DFT results

* TaMn3Ge2C2 (space group P3m1): GGA-PBEsol (remark: without LO-TO splitting) top optical phonon 690 cm⁻¹
* orthorhombic ordered Sc$_{0.25}$Ga$_{0.25}$Al$_{0.5}$N (space group Cmmm), (100) biaxial strain, ε = +2%: r²SCAN (remark: doubtful: two programs disagree under PBEsol) mean lattice thermal conductivity at 300 K 8.168 W/(m K), mean lattice thermal conductivity at 300 K with a single isotope of each element 8.187 W/(m K)
* tetragonal ZnCu$_{2}$Sc$_{3}$ (space group P4/mmm): HSE (remark: without LO-TO splitting) top optical phonon 236 cm⁻¹
* tetragonal Ag$_{2}$NiSi (space group I4/mmm): GGA-PBEsol density of states within about 0.2 eV of the Fermi level 0.429 states/eV per atom, mean Fermi velocity 6.532 10⁵ m/s
* tetragonal AuPd$_{3}$Fe$_{2}$ (space group P4/mmm): r²SCAN net moment 1.22 μB per atom
* Cl (space group Cmce), at 4 GPa: PET-OMAD-S+D3(BJ) (machine-learned potential) lowest optical phonon at the zone centre (negative if imaginary) 38.68 cm⁻¹
* tetragonal Al$_{3}$IrLa (space group I4mm), at the lattice parameters of LaIrGa$_{3}$: GGA-PBEsol lowest optical phonon at the zone centre (negative if imaginary) 67.09 cm⁻¹
* monoclinic RuFe$_{2}$Nb$_{9}$ (space group C2/m), (001) biaxial strain, ε = +2%: GGA-PBEsol volume 16.1 Å³ per atom
* GdSH (space group P63/mmc): rev-vdW-DF2+U mean electron mass 0.30 electron masses
* orthorhombic ZnInPt$_{2}$ (space group Pmmm): DFT-LDA (remark: without LO-TO splitting) top optical phonon 207 cm⁻¹
* Ba3CaSe4 (space group P4/mmm), -3% uniaxial strain along [110]: GGA-PBEsol lowest optical phonon at the zone centre (negative if imaginary) 36.80 cm⁻¹, mean electronic relative permittivity 5.680, long-wavelength refractive index (mean over directions) 2.383
* HfSn2S5Se (space group P3m1): r²SCAN+D3(BJ) hole mass (harmonic mean over directions) 0.333 m_e, shear modulus (Hill average) 23.67 GPa, Young's modulus (Hill average) 58.20 GPa, elastic constant C11 136.2 GPa, elastic constant C12 32.81 GPa